{"formula": "orthorhombic La2NSn", "sg": "Cccm, orthorhombic", "xc": "r2SCAN+rVV10", "bulk modulus K [GPa]": 39}
{"formula": "hexagonal CuMg3RhY3Zn", "sg": "P-6, hexagonal", "xc": "r2SCAN meta-GGA", "bulk modulus K [GPa]": 64}
{"formula": "cubic Fe2ScTa", "sg": "Fm-3m, cubic", "xc": "r2SCAN meta-GGA", "bulk modulus K [GPa]": 116}
{"formula": "tetragonal NbPd3Ti4", "sg": "P4/mmm, tetragonal", "xc": "r2SCAN meta-GGA", "bulk modulus K [GPa]": 150}
{"formula": "orthorhombic CoGeTm", "sg": "Pnma, orthorhombic", "xc": "r2SCAN meta-GGA", "bulk modulus K [GPa]": 103}
{"formula": "tetragonal CoPt6Zn", "sg": "P4/mmm, tetragonal", "xc": "r2SCAN meta-GGA", "bulk modulus K [GPa]": 241}
{"formula": "GeAsP", "sg": "P21", "xc": "r2SCAN+rVV10", "bulk modulus K [GPa]": 34}
{"formula": "tetragonal Ag2RuZn5", "sg": "I4/mmm, tetragonal", "xc": "r2SCAN meta-GGA", "bulk modulus K [GPa]": 125}
{"formula": "tetragonal Ag4Ba2InSn3", "sg": "P-4m2, tetragonal", "xc": "r2SCAN meta-GGA", "bulk modulus K [GPa]": 53}
{"formula": "tetragonal terbium chromate(V) (TbCrO4)", "sg": "I4122, tetragonal", "xc": "r2SCAN+U", "bulk modulus K [GPa]": 141}
{"formula": "triclinic C21H19P", "sg": "P1, triclinic", "xc": "r2SCAN+rVV10", "bulk modulus K [GPa]": 12}
{"formula": "Mg9In2Bi", "sg": "P4/mmm", "xc": "r2SCAN meta-GGA", "bulk modulus K [GPa]": 44}
{"formula": "monoclinic BiO6SbSr2", "sg": "P21/c, monoclinic", "xc": "r2SCAN meta-GGA", "bulk modulus K [GPa]": 135}
{"formula": "C8H10BaN4O8", "sg": "P-1", "xc": "r2SCAN+rVV10", "bulk modulus K [GPa]": 36}
{"formula": "orthorhombic Ca2Sb2Zn", "sg": "Pnma, orthorhombic", "xc": "r2SCAN+rVV10", "bulk modulus K [GPa]": 39}
{"formula": "monoclinic AlRu2Y2", "sg": "C2/c, monoclinic", "xc": "r2SCAN meta-GGA", "bulk modulus K [GPa]": 109}
{"formula": "Sr2PdPtZn", "sg": "Imm2", "xc": "r2SCAN meta-GGA", "bulk modulus K [GPa]": 63}
{"formula": "orthorhombic CuPd3Sr4", "sg": "Pmm2, orthorhombic", "xc": "r2SCAN meta-GGA", "bulk modulus K [GPa]": 39}
{"formula": "rhombohedral barium nickel vanadate (BaNi2V2O8)", "sg": "R-3, rhombohedral", "xc": "r2SCAN+U", "bulk modulus K [GPa]": 76}
{"formula": "hexagonal Hf3N4Y", "sg": "P63/mmc, hexagonal", "xc": "r2SCAN meta-GGA", "bulk modulus K [GPa]": 243}
{"formula": "monoclinic AlHf4In", "sg": "C2/m, monoclinic", "xc": "r2SCAN meta-GGA", "bulk modulus K [GPa]": 112}
{"formula": "rocksalt niobium monocarbide", "experiment": "bulk modulus 296 GPa", "xc": "r2SCAN meta-GGA", "bulk modulus K [GPa]": 313}
{"formula": "CsNH2SO3", "sg": "P21/c", "xc": "r2SCAN meta-GGA", "bulk modulus K [GPa]": 17}
{"formula": "tetragonal Hf2RuZn", "sg": "P4/mmm, tetragonal", "xc": "r2SCAN meta-GGA", "bulk modulus K [GPa]": 160}